Relaxed structures from a DFT study of Al on N's site in a stack of amorphous ZrO2 between TiN(001) electrodes with 5.2 more O per nm²

They can include metastable forms and reference structures, such as a clean host or a free molecule. Learned potentials proposed many of the starting structures, and made any amorphous part.

A periodic cell (AlN64O116Ti65Zr52), relaxed in r2SCAN:
298
Lattice="10.79 0 0 0 10.79 0 -0.3467 -0.4592 28.3002" pbc="T T T"
Ti 5.755 1.825 0.011
N 0.368 7.27 0.044
Ti 2.416 7.65 0.006
Ti 6.597 8.41 0.032
N 7.836 2.211 0.106
N 1.206 3.062 0.116
N 5.375 3.879 0.148
N 9.523 4.678 0.144
N 2.86 5.585 0.092
Ti 4.962 5.981 0.055
N 8.677 8.859 0.136
Ti 4.088 10.072 0.127
N 6.161 10.498 0.092
N 10.244 0.581 0.153
N 3.694 1.395 0.203
N 7.015 6.358 0.151
N 4.497 8.025 0.237
N 2.031 9.675 0.206
N 8.242 0.151 2.146
N 9.912 2.638 2.132
N 3.268 3.483 2.136
N 0.778 5.14 2.121
N 9.087 6.789 2.143
Ti 10.328 0.551 2.157
N 1.598 0.985 2.15
Ti 3.65 1.411 2.215
N 5.762 1.808 2.152
Ti 7.859 2.232 2.188
Ti 1.173 3.035 2.185
Ti 5.376 3.888 2.216
N 7.432 4.296 2.173
Ti 9.502 4.702 2.167
Ti 2.835 5.547 2.203
N 4.934 5.955 2.188
Ti 7.032 6.365 2.23
Ti 0.343 7.237 2.17
N 2.423 7.622 2.157
N 6.596 8.447 2.175
Ti 8.695 8.887 2.174
N 10.733 9.29 2.179
Ti 1.977 9.711 2.219
N 4.094 10.112 2.213
Ti 6.187 10.522 2.224
Ti 4.511 8.023 2.26
Ti 8.24 0.16 4.288
N 10.312 0.575 4.265
Ti 1.586 0.982 4.344
N 3.679 1.409 4.294
Ti 5.775 1.827 4.278
N 7.834 2.233 4.285
Ti 9.895 2.645 4.271
N 1.187 3.063 4.285
Ti 3.272 3.482 4.298
N 5.348 3.891 4.3
Ti 7.427 4.303 4.329
N 9.494 4.717 4.288
Ti 0.775 5.138 4.294
N 2.846 5.552 4.298
Ti 4.924 5.961 4.321
N 7.007 6.378 4.331
Ti 9.088 6.787 4.265
N 0.351 7.208 4.276
Ti 2.411 7.625 4.325
Ti 6.607 8.451 4.292
N 8.662 8.868 4.272
Ti 10.723 9.284 4.332
N 2.01 9.703 4.309
Ti 4.092 10.122 4.322
N 6.173 10.531 4.308
N 4.507 8.04 4.351
N 8.231 0.17 6.408
Ti 10.285 0.624 6.35
N 1.595 0.997 6.423
Ti 3.692 1.436 6.354
N 5.763 1.839 6.429
Ti 7.845 2.233 6.369
N 9.898 2.653 6.418
Ti 1.157 3.07 6.369
Ti 5.355 3.898 6.373
Ti 9.497 4.699 6.414
Ti 2.821 5.54 6.395
Ti 7.056 6.402 6.427
N 9.065 6.79 6.417
Ti 0.28 7.155 6.357
Ti 4.567 8.052 6.383
Ti 8.595 8.862 6.365
N -0.071 9.288 6.404
Ti 2.021 9.712 6.395
Ti 6.168 10.537 6.408
N 3.261 3.487 6.451
N 7.421 4.31 6.464
N 0.766 5.126 6.451
N 4.931 5.977 6.476
N 2.41 7.627 6.46
N 6.575 8.453 6.477
N 4.094 10.126 6.47
N 8.7 8.96 8.347
N 10.283 0.605 8.417
N 2.836 5.56 8.45
N 6.137 10.575 8.443
Ti 1.521 1.002 8.48
N 3.704 1.454 8.457
N 7.851 2.215 8.483
N 5.341 3.921 8.502
N 9.515 4.668 8.465
N 7.037 6.372 8.548
N 0.287 7.163 8.517
Ti 2.214 7.58 8.523
Ti 10.654 9.325 8.454
N 1.98 9.713 8.493
Ti 4.118 10.374 8.536
Ti 8.222 0.217 8.638
N 1.175 3.04 8.573
Ti 3.305 3.47 8.649
Ti 7.455 4.277 8.619
Ti 4.919 5.855 8.569
Ti 0.782 5.08 8.683
Ti 5.779 1.876 8.78
Ti 9.884 2.635 8.864
Ti 6.924 8.419 8.986
Ti 9.116 6.734 9.071
O 4.687 6.525 10.294
O 1.497 0.954 10.422
O 2.53 7.827 10.441
O 8.205 7.886 10.382
Al 4.297 8.316 10.433
O -0.074 9.342 10.382
O 8.068 0.079 10.482
O 7.536 3.936 10.483
O 3.85 10.101 10.454
O 5.851 1.905 10.635
O 3.319 3.343 10.601
O 1.005 4.888 10.587
O 5.971 8.846 10.568
O 9.971 2.568 10.689
O 9.319 5.868 10.764
Zr 1.813 9.819 10.944
Zr 1.41 2.872 11.259
Zr 7.913 1.88 11.696
Zr 7.504 5.388 11.836
Zr 9.199 9.263 11.785
Zr 3.764 6.285 12.146
Zr -0.058 5.631 12.232
Zr 4.657 2.54 12.276
O 4.164 8.327 12.399
O 9.246 0.379 12.522
O 5.737 6.047 12.511
O 10.282 7.626 12.48
Zr 5.793 9.661 12.455
O 2.709 1.716 12.613
O 6.42 3.702 12.718
O 7.484 8.586 12.684
O 1.214 9.827 12.844
O 6.33 0.793 12.855
O 1.014 3.922 12.999
O 9.03 4.798 13.037
O 1.866 6.561 12.977
O 3.715 4.378 13.089
O 8.448 2.373 13.64
O 4.19 10.501 13.867
Zr 2.218 0.448 14.158
Zr 0.585 8.108 14.175
O 9.445 9.219 14.224
O 4.846 2.495 14.308
O 4.065 6.476 14.288
Zr 5.457 4.812 14.392
Zr 9.275 0.694 14.544
Zr 2.125 4.987 14.487
O 0.158 5.98 14.534
O 7.311 6.018 14.465
O 6.035 9.02 14.529
O 0.429 1.29 14.611
Zr 7.772 7.973 14.687
Zr 4.053 8.493 14.927
Zr 8.556 4.026 14.955
O 2.167 9.222 15.063
Zr 5.549 0.789 15.154
O 7.499 0.562 15.739
O 6.757 3.848 15.826
O 2.561 1.302 15.984
O 9.399 2.475 16.021
O 2.185 6.502 15.982
O 1.086 4.02 16.059
O -0.047 7.993 16.092
O 4.325 4.733 16.237
O 9.942 -0.049 16.491
O 9.133 5.394 16.468
O 4.629 10.1 16.469
O 4.709 7.549 16.604
Zr 0.633 2.073 16.655
Zr 0.296 6.01 16.744
O 7.462 7.97 16.688
O 5.024 1.803 16.827
Zr 5.569 3.559 17.642
Zr 3.465 6.209 17.575
Zr 8.498 0.864 17.657
Zr 0.172 9.293 17.667
O 1.239 0.277 17.866
Zr 3.398 0.847 17.907
Zr 5.744 8.867 17.863
Zr 8.199 6.404 17.995
O 10.111 7.295 18.309
O 10.084 2.047 18.43
O 7.323 2.474 18.434
O 1.527 5.774 18.422
O 2.005 2.501 18.491
O 1.927 8.597 18.508
O 7.027 10.459 18.455
O 6.738 5.154 18.674
O 4.146 4.695 18.753
O 4.522 10.166 19.025
O 4.512 7.488 19.078
O 9.71 10.175 19.052
O 4.536 2.133 19.162
O 9.394 5.113 19.228
O 7.214 7.795 19.211
Zr 0.509 1.092 19.783
O 2.45 0.276 20.031
Zr 3.006 3.543 20.008
Zr 8.216 3.599 19.987
Zr 6.026 0.806 20.128
Zr 0.197 6.364 20.056
Zr 3.114 8.938 20.091
Zr 5.935 6.56 20.536
Zr 8.263 9.247 20.548
O 8.06 0.594 20.727
O 9.994 8.01 20.843
O 6.519 2.672 20.915
O 6.264 9.642 20.947
O 1.826 5.016 21.024
O 1.693 7.6 21.032
O 1.4 2.46 21.126
O 9.614 2.721 21.168
O 7.375 5.011 21.296
O 4.664 5.196 21.455
O 0.225 0.098 21.611
O 4.415 7.724 21.603
O 3.8 2.835 21.67
O 10.148 5.449 21.729
O 7.259 7.502 21.72
O 4.833 0.606 21.82
Zr 2.799 1.018 22.06
O 2.916 9.694 22.087
Zr 2.942 6.228 22.353
Zr 0.458 8.824 22.4
Zr 9.052 1.086 22.49
Zr 5.732 3.646 22.497
Zr 0.42 3.886 22.451
O 8.919 9.665 22.475
Zr 5.106 9.508 22.65
Zr 8.354 6.161 22.821
O 7.675 2.408 23.398
O 1.926 7.613 23.541
O 9.999 7.606 23.641
O 10.35 2.461 23.672
O 1.674 4.912 23.711
O 2.084 1.757 23.817
O 6.774 5.054 23.798
O 4.036 5.76 24.034
O 6.637 9.946 23.99
O 4.844 2.881 24.081
O 1.074 9.985 24.078
O 9.554 4.952 24.177
O 4.011 -0.139 24.32
O 7.539 7.388 24.322
O 9.403 0.275 24.398
O 4.642 8.258 24.385
Zr 8.565 9.192 24.556
Zr 8.55 3.339 24.922
Zr 2.614 8.947 24.909
Zr 0.436 1.005 25.003
Zr 5.744 6.525 24.968
Zr 3.729 1.787 25.209
Zr 10.421 6.497 25.474
Zr 2.708 5.225 25.591
Zr 5.624 9.915 25.799
O 9.878 8.388 26.075
O 1.985 7.198 26.199
O 1.981 1.213 26.328
O 9.737 2.231 26.274
O 7.176 3.722 26.332
O 0.662 4.873 26.32
O 7.701 10.198 26.34
O 5.279 1.102 26.412
O 3.124 3.43 26.355
O 4.594 5.689 26.464
O 8.798 6.031 26.457
O 6.132 7.977 26.478
O 3.694 9.506 26.572
O 0.509 10.245 26.59
Ti 10.427 8.984 27.819
Ti 1.318 0.5 28
Ti 7.073 3.814 28.105
Ti 7.876 -0.332 28.158
Ti 9.573 2.187 28.155
Ti 0.454 4.648 28.192
Ti 8.729 6.341 28.249
Ti 2.919 3.027 28.292

A periodic cell (AlN64O116Ti65Zr52), relaxed in r2SCAN:
298
Lattice="10.79 0 0 0 10.79 0 -0.3467 -0.4592 28.3002" pbc="T T T"
Ti 5.776 1.797 0.025
Ti 3.279 3.474 0.019
N 10.322 0.531 0.11
N 7.867 2.18 0.126
N 1.229 3.042 0.135
N 2.88 5.559 0.106
Ti 4.988 5.96 0.08
N 0.387 7.255 0.074
Ti 2.446 7.62 0.07
Ti 6.617 8.389 0.056
N 6.191 10.476 0.114
N 3.706 1.368 0.215
N 5.399 3.851 0.165
N 9.546 4.648 0.157
N 7.04 6.329 0.17
N 8.7 8.832 0.151
Ti 4.118 10.037 0.168
N 4.524 7.999 0.257
N 2.071 9.646 0.252
N 0.802 5.113 2.148
N 8.277 0.125 2.165
Ti 10.363 0.523 2.166
N 1.624 0.958 2.186
Ti 3.673 1.385 2.232
N 5.787 1.782 2.176
Ti 7.889 2.2 2.197
N 9.94 2.604 2.152
Ti 1.196 3.009 2.198
N 3.293 3.455 2.168
Ti 5.403 3.861 2.23
N 7.456 4.265 2.199
Ti 9.522 4.674 2.189
Ti 2.862 5.519 2.218
N 4.957 5.927 2.215
N 9.11 6.761 2.168
Ti 0.367 7.209 2.196
N 2.449 7.595 2.19
N 6.623 8.42 2.201
Ti 8.721 8.857 2.198
N 10.76 9.264 2.211
Ti 1.998 9.684 2.249
N 4.123 10.088 2.247
Ti 6.221 10.502 2.245
Ti 7.053 6.336 2.251
Ti 4.539 7.996 2.291
Ti 8.262 0.129 4.325
N 10.34 0.547 4.28
N 3.703 1.383 4.326
Ti 5.79 1.8 4.308
N 7.856 2.205 4.309
Ti 9.927 2.615 4.311
N 1.214 3.036 4.307
Ti 3.292 3.454 4.343
N 5.371 3.862 4.33
N 9.519 4.69 4.308
Ti 0.803 5.11 4.317
N 2.87 5.523 4.325
Ti 4.949 5.931 4.342
Ti 9.11 6.76 4.296
N 0.377 7.182 4.299
Ti 2.438 7.594 4.34
Ti 6.633 8.425 4.312
N 8.686 8.839 4.293
N 2.038 9.678 4.341
Ti 4.122 10.102 4.345
N 6.199 10.507 4.33
Ti 1.621 0.96 4.373
Ti 7.446 4.272 4.362
N 7.032 6.349 4.352
N 4.537 8.013 4.385
Ti -0.046 9.259 4.358
N 8.255 0.142 6.445
Ti 10.318 0.579 6.378
Ti 3.721 1.406 6.404
Ti 7.853 2.211 6.402
Ti 1.186 3.043 6.405
Ti 5.382 3.862 6.42
Ti 9.506 4.678 6.427
Ti 2.87 5.53 6.434
Ti 0.329 7.136 6.378
Ti 4.58 8.037 6.412
Ti 8.632 8.833 6.37
N -0.048 9.258 6.43
Ti 2.046 9.678 6.434
Ti 6.184 10.519 6.427
N 1.622 0.971 6.451
N 5.786 1.811 6.476
N 9.918 2.622 6.463
N 3.286 3.461 6.475
N 7.438 4.277 6.488
N 0.794 5.1 6.468
N 4.95 5.948 6.528
Ti 7.047 6.353 6.455
N 9.089 6.763 6.48
N 2.442 7.6 6.484
N 6.603 8.426 6.514
N 4.115 10.106 6.495
N 10.31 0.563 8.437
N 9.526 4.642 8.441
N 8.705 8.905 8.37
Ti 1.546 0.978 8.505
N 3.732 1.422 8.532
N 2.869 5.548 8.504
N 0.342 7.153 8.53
Ti 10.669 9.288 8.483
N 1.987 9.685 8.534
N 6.168 10.568 8.475
Ti 8.24 0.164 8.608
N 7.858 2.184 8.604
N 1.203 3.02 8.604
Ti 3.32 3.45 8.598
N 5.359 3.889 8.572
Ti 4.943 5.82 8.631
N 7.016 6.326 8.569
Ti 2.268 7.525 8.557
O 4.489 8.077 8.556
Ti 4.168 10.333 8.573
Ti 9.909 2.611 8.695
Ti 7.462 4.24 8.663
Ti 0.794 5.065 8.684
Ti 5.795 1.855 8.844
Ti 9.143 6.765 8.886
Ti 6.901 8.398 8.938
O 8.152 7.745 10.338
O -0.108 9.315 10.419
O 8.107 -0.044 10.526
O 1.528 0.93 10.463
O 4.941 6.434 10.545
O 2.599 7.742 10.493
Al 4.371 8.222 10.468
O 3.877 10.035 10.487
O 9.963 2.576 10.621
O 3.252 3.48 10.634
O 7.486 4.101 10.565
O 0.978 4.876 10.585
O 9.399 5.894 10.608
O 6.032 8.863 10.55
O 5.902 1.897 10.841
Zr 1.839 9.746 10.883
Zr 1.32 2.856 11.203
Zr 7.487 5.889 11.446
Zr 8.177 1.846 11.502
Zr 9.197 9.325 11.851
Zr 4.561 2.849 12.12
Zr 10.636 5.669 12.15
Zr 3.843 6.2 12.326
O 9.56 0.506 12.413
O 5.626 4.813 12.41
O 4.312 8.253 12.428
Zr 5.924 9.684 12.413
O 10.364 7.678 12.462
O 2.735 1.862 12.633
O 7.466 8.205 12.607
O 1.321 9.764 12.816
O 0.709 3.849 12.943
O 8.766 5.156 12.875
O 1.889 6.493 13.034
O 6.994 0.419 13.116
O 8.387 2.595 13.414
O 3.476 4.371 13.428
O 4.325 -0.192 13.738
O 5.301 2.582 13.991
Zr 2.24 0.463 14.068
Zr 0.742 8.053 14.109
O 9.314 9.325 14.098
O 4.511 6.588 14.207
Zr 9.155 0.801 14.42
O 0.421 1.196 14.52
Zr 1.785 4.76 14.456
O -0.024 5.91 14.485
O 7.15 6.002 14.527
O 6.17 9.077 14.506
Zr 5.456 4.738 14.587
Zr 7.807 7.93 14.678
Zr 8.591 4.191 14.828
Zr 4.193 8.565 14.859
O 2.286 9.216 14.998
Zr 5.668 0.821 15.071
O 7.518 0.634 15.814
O 9.42 2.552 15.792
O 2.552 1.34 15.886
O 6.855 3.832 15.856
O 2.157 6.38 15.853
O -0.02 8.036 15.986
O 0.95 3.979 16.131
O 4.394 4.771 16.341
O 9.938 0.044 16.422
O 9.09 5.488 16.435
O 4.729 10.159 16.383
Zr 0.552 1.965 16.559
O 4.614 7.62 16.604
O 4.972 1.919 16.665
Zr 0.262 6.051 16.733
O 7.431 7.986 16.686
Zr 3.434 6.22 17.548
Zr 0.144 9.332 17.607
Zr 8.474 0.852 17.679
Zr 5.595 3.554 17.705
O 1.256 0.282 17.799
Zr 3.407 0.92 17.823
Zr 5.723 8.889 17.856
Zr 8.168 6.437 17.995
O 10.098 7.338 18.246
O 10.082 2.05 18.346
O 7.337 2.485 18.443
O 1.512 5.817 18.387
O 2.023 2.507 18.468
O 1.848 8.614 18.514
O 6.99 10.473 18.485
O 6.737 5.162 18.688
O 4.135 4.751 18.793
O 4.466 10.199 18.954
O 9.665 10.194 18.979
O 4.57 2.157 19.085
O 4.482 7.517 19.078
O 9.393 5.155 19.198
O 7.175 7.82 19.204
Zr 0.515 1.145 19.747
O 2.43 0.329 20
Zr 2.966 3.586 19.989
Zr 8.197 3.654 19.993
Zr 0.18 6.421 20.039
Zr 3.079 8.985 20.061
Zr 5.992 0.817 20.156
Zr 5.886 6.598 20.551
Zr 8.213 9.26 20.556
O 8.021 0.591 20.736
O 9.974 8.055 20.799
O 6.501 2.694 20.904
O 1.809 5.055 21.025
O 1.669 7.627 21.04
O 6.197 9.648 20.955
O 1.368 2.504 21.11
O 9.588 2.74 21.133
O 7.349 5.036 21.302
O 4.651 5.239 21.503
O 0.183 0.138 21.552
O 3.792 2.853 21.61
O 4.378 7.752 21.621
O 10.117 5.488 21.699
O 7.254 7.524 21.707
O 4.803 0.634 21.844
Zr 2.769 1.057 22.049
O 2.87 9.742 22.026
Zr 0.392 3.944 22.448
Zr 2.912 6.278 22.387
Zr 0.447 8.86 22.387
Zr 9.047 1.097 22.476
Zr 5.722 3.668 22.497
O 8.91 9.682 22.475
Zr 5.032 9.52 22.687
Zr 8.327 6.181 22.833
O 7.671 2.432 23.385
O 10.347 2.474 23.644
O 9.99 7.614 23.623
O 1.925 7.708 23.564
O 1.614 4.988 23.723
O 2.075 1.811 23.811
O 6.748 5.075 23.804
O 6.608 9.953 23.99
O 1.03 10.06 24.015
O 4.822 2.874 24.056
O 9.547 4.947 24.15
O 3.995 5.774 24.059
O 3.939 -0.148 24.337
O 7.526 7.404 24.327
O 9.38 0.307 24.403
O 4.623 8.272 24.427
Zr 8.555 9.204 24.554
Zr 8.551 3.332 24.923
Zr 0.429 1.046 24.98
Zr 5.713 6.55 24.982
Zr 2.465 9.01 25.044
Zr 3.731 1.789 25.219
Zr 10.431 6.483 25.458
Zr 2.705 5.225 25.627
Zr 5.607 9.888 25.807
O 9.88 8.38 26.067
O 1.955 7.189 26.215
O 1.953 1.233 26.316
O 9.762 2.228 26.27
O 7.191 3.692 26.343
O 0.661 4.861 26.333
O 7.703 10.175 26.341
O 5.278 1.085 26.417
O 3.137 3.422 26.367
O 4.596 5.682 26.481
O 8.825 6.009 26.463
O 6.141 7.963 26.5
O 0.74 10.072 26.53
O 3.704 9.505 26.608
Ti -0.304 8.927 27.812
Ti 1.372 0.441 27.983
Ti 7.1 3.784 28.12
Ti 7.911 -0.376 28.153
Ti 9.62 2.164 28.161
Ti 0.467 4.634 28.213
Ti 8.746 6.319 28.261

A periodic cell (N65O116Ti65Zr52), relaxed in r2SCAN:
298
Lattice="10.79 0 0 0 10.79 0 -0.3467 -0.4592 28.3002" pbc="T T T"
Ti 5.819 1.649 0.023
Ti 5.021 5.804 0.031
Ti 6.673 8.234 0.047
N 10.38 0.374 0.101
N 7.917 2.027 0.123
N 1.275 2.899 0.138
N 5.43 3.698 0.146
N 2.914 5.399 0.11
N 7.09 6.182 0.145
N 0.435 7.101 0.085
Ti 2.486 7.473 0.078
N 8.752 8.674 0.149
N 6.243 10.328 0.125
N 3.755 1.21 0.235
N 9.59 4.511 0.153
Ti 4.173 9.877 0.167
N 4.569 7.846 0.251
N 2.118 9.487 0.261
N 9.987 2.446 2.148
N 0.846 4.955 2.15
Ti 10.405 0.362 2.171
N 1.67 0.797 2.194
Ti 3.718 1.234 2.237
N 5.833 1.619 2.176
Ti 7.935 2.042 2.198
Ti 1.245 2.853 2.199
N 3.334 3.292 2.152
Ti 5.433 3.706 2.216
N 7.5 4.105 2.185
Ti 9.573 4.525 2.184
Ti 2.905 5.345 2.214
N 5.003 5.765 2.176
Ti 7.101 6.17 2.234
N 9.157 6.602 2.168
Ti 0.411 7.047 2.196
N 2.494 7.434 2.177
N 6.673 8.259 2.196
Ti 8.777 8.693 2.192
N 0.017 9.104 2.225
Ti 6.278 10.339 2.248
N 8.328 10.751 2.166
Ti 4.585 7.818 2.274
Ti 2.038 9.529 2.261
N 4.17 9.927 2.254
Ti 8.31 -0.044 4.327
N 10.387 0.376 4.306
N 3.748 1.211 4.336
Ti 5.832 1.621 4.301
N 7.902 2.029 4.31
Ti 9.976 2.446 4.313
N 1.259 2.865 4.311
N 5.412 3.691 4.316
Ti 7.496 4.098 4.343
N 9.566 4.521 4.294
Ti 0.844 4.943 4.318
N 2.917 5.353 4.317
Ti 4.996 5.76 4.301
N 7.077 6.178 4.331
Ti 9.158 6.597 4.327
N 0.427 7.02 4.3
Ti 2.485 7.433 4.324
Ti 6.678 8.256 4.31
N 8.733 8.673 4.317
N 6.25 10.334 4.34
Ti 1.669 0.791 4.377
Ti 3.332 3.276 4.355
N 4.584 7.84 4.363
Ti 0.001 9.095 4.373
N 2.083 9.51 4.357
Ti 4.175 9.93 4.363
Ti 10.358 0.385 6.425
Ti 3.777 1.212 6.426
Ti 7.884 1.998 6.411
Ti 1.242 2.858 6.408
Ti 5.409 3.686 6.404
Ti 9.562 4.497 6.395
Ti 2.934 5.37 6.42
Ti 7.052 6.179 6.422
Ti 0.423 7.002 6.386
Ti 4.606 7.823 6.41
Ti 8.705 8.682 6.419
Ti 2.077 9.509 6.45
Ti 6.246 10.329 6.441
N 8.301 -0.05 6.478
N 1.67 0.791 6.492
N 5.824 1.618 6.466
N 9.963 2.441 6.459
N 3.326 3.279 6.481
N 7.482 4.092 6.452
N 0.848 4.934 6.452
N 4.994 5.76 6.476
N 9.141 6.593 6.464
N 2.501 7.437 6.488
N 6.654 8.245 6.474
N 0 9.088 6.49
N 4.17 9.916 6.498
N 9.57 4.501 8.419
N 10.346 0.386 8.474
N 7.88 2.005 8.542
N 5.39 3.703 8.525
N 2.922 5.386 8.493
N 7.064 6.091 8.528
N 0.426 7.011 8.495
O 4.606 7.812 8.461
N 8.715 8.671 8.516
Ti 1.622 0.786 8.616
N 3.781 1.195 8.555
N 1.231 2.856 8.591
Ti 3.354 3.254 8.622
Ti 7.496 4.082 8.564
Ti 9.221 6.562 8.649
N 2.071 9.527 8.603
Ti 4.215 10.033 8.564
N 6.23 10.326 8.559
Ti 9.944 2.446 8.696
Ti 0.835 4.932 8.653
Ti 2.369 7.403 8.68
Ti -0.067 9.104 8.654
Ti 8.253 -0.033 8.77
Ti 4.941 5.671 8.794
Ti 6.767 8.179 8.84
Ti 5.808 1.693 8.932
O 1.553 0.817 10.524
O 7.642 3.979 10.467
O 0.815 4.867 10.507
O 9.215 6.406 10.506
O 2.398 7.577 10.544
O 6.937 7.723 10.484
O 8.164 0.051 10.647
O 9.966 2.53 10.551
O 3.205 3.316 10.564
O 4.964 5.868 10.622
O 0.008 9.218 10.553
N 4.128 9.592 10.592
O 5.904 1.984 10.78
Zr 1.262 2.832 11.185
Zr 2.008 9.65 11.156
Zr 7.257 5.77 11.26
O 4.803 8.595 11.32
O 4.01 -0.084 11.455
Zr 8.078 2.08 11.587
Zr 10.503 5.851 12.069
Zr 3.594 6.782 12.095
Zr 9.467 9.74 12.119
Zr 4.533 3.053 12.187
O 9.549 0.92 12.529
O 6.062 4.515 12.526
O 7.601 8.875 12.543
Zr 5.92 10.042 12.523
O 8.717 5.238 12.659
O 2.59 2.173 12.786
O 0.582 3.932 12.801
O 1.623 6.423 12.913
O 10.152 7.811 12.864
O 0.876 10.056 12.93
O 2.854 8.57 12.998
O 6.768 0.925 13.069
O 3.575 4.818 13.11
O 8.342 2.867 13.483
O 4.709 7.057 13.798
O 4.238 0.025 13.933
O 4.952 2.814 14.139
Zr 0.994 8.176 14.064
Zr 2.123 0.687 14.188
Zr 1.759 4.731 14.232
O 9.14 9.86 14.269
Zr 5.48 5.172 14.412
O 7.267 6.337 14.359
O 10.59 5.637 14.479
O 6.087 9.319 14.456
Zr 9.136 1.189 14.553
O 0.398 1.562 14.639
Zr 7.845 8.298 14.597
Zr 8.652 4.53 14.705
Zr 4.035 8.872 14.876
Zr 5.549 1.152 15.161
O 2.121 9.595 15.271
O 2.085 6.647 15.547
O 9.454 2.945 15.848
O 6.777 4.219 15.79
O -0.097 8.154 15.831
O 7.439 1.022 15.876
O 2.558 1.569 15.945
O 1.177 4.18 16.114
O 4.339 5.072 16.137
O 9.026 5.708 16.442
O 9.872 0.344 16.477
O 4.553 7.821 16.51
O 4.697 10.398 16.47
Zr 0.558 2.279 16.649
Zr 0.22 6.196 16.561
O 7.403 8.225 16.625
O 4.926 2.165 16.803
Zr 3.368 6.376 17.412
Zr 5.633 3.885 17.521
Zr 0.146 9.512 17.455
Zr 8.428 1.071 17.749
O 1.21 0.474 17.771
Zr 5.692 9.064 17.808
Zr 3.381 1.064 17.892
Zr 8.156 6.68 17.948
O 1.463 6.034 18.236
O 10.075 7.536 18.166
O 10.026 2.283 18.449
O 7.285 2.753 18.441
O 1.809 8.8 18.443
O 6.968 -0.13 18.518
O 1.971 2.664 18.494
O 4.036 4.842 18.589
O 6.649 5.458 18.671
O 4.436 7.624 18.986
O 4.491 10.301 19.024
O 9.717 10.35 18.951
O 4.488 2.234 19.24
O 9.309 5.351 19.188
O 7.128 8.053 19.174
Zr 0.489 1.218 19.695
O 2.406 0.42 19.927
Zr 0.151 6.591 19.935
Zr 3.014 3.705 19.986
Zr 8.177 3.809 20.001
Zr 3.049 9.088 19.997
Zr 5.964 0.95 20.216
Zr 5.902 6.733 20.455
Zr 8.254 9.432 20.514
O 8.107 0.775 20.694
O 10.033 8.243 20.736
O 6.489 2.785 21.019
O 1.757 5.149 20.984
O 1.691 7.689 20.979
O 1.338 2.609 21.073
O 6.281 9.84 21.061
O 9.523 2.974 21.259
O 7.253 5.16 21.263
O 4.553 5.326 21.278
O 0.258 0.269 21.578
O 10.086 5.666 21.62
O 7.313 7.627 21.633
O 4.403 7.864 21.573
O 3.71 2.996 21.718
O 4.689 0.694 21.854
Zr 2.667 1.139 21.992
O 2.761 9.812 21.968
Zr 2.899 6.349 22.314
Zr 0.529 8.973 22.334
Zr 0.313 4.077 22.363
O 8.928 9.799 22.448
Zr 9.088 1.195 22.514
Zr 5.581 3.829 22.471
Zr 5.028 9.583 22.683
Zr 8.316 6.262 22.767
O 7.782 2.405 23.529
O 1.978 7.777 23.531
O 10.028 7.688 23.57
O 10.453 2.524 23.671
O 1.551 5.137 23.711
O 2.164 1.797 23.849
O 6.762 5.11 23.757
O 4.046 5.661 23.928
O 9.592 4.974 24.015
O 6.634 9.94 23.992
O 1.072 10.1 24.023
O 4.929 2.855 24.072
O 7.568 7.412 24.323
O 3.967 -0.239 24.388
O 9.471 0.305 24.426
O 4.694 8.206 24.387
Zr 8.618 9.215 24.501
Zr 5.738 6.518 24.937
Zr 0.493 1.077 24.983
Zr 8.662 3.379 24.964
Zr 2.446 9.01 25.078
Zr 3.833 1.734 25.172
Zr -0.248 6.436 25.321
Zr 2.741 5.155 25.534
Zr 5.655 9.775 25.802
O 9.937 8.26 26.052
O 1.955 7.07 26.155
O 9.83 2.181 26.294
O 3.168 3.347 26.328
O 7.222 3.601 26.348
O 0.705 4.748 26.289
O 7.757 10.056 26.341
O 5.319 0.967 26.43
O 2.04 1.132 26.352
O 4.602 5.606 26.426
O 8.955 5.833 26.394
O 6.182 7.849 26.506
O 0.849 9.92 26.522
O 3.76 9.358 26.622
Ti -0.25 8.773 27.796
Ti 1.43 0.283 27.981
Ti 7.138 3.638 28.115
Ti 0.516 4.504 28.146
Ti 9.665 2.027 28.166
Ti 2.947 2.846 28.221
Ti 8.808 6.156 28.18
Ti 7.962 10.271 28.15
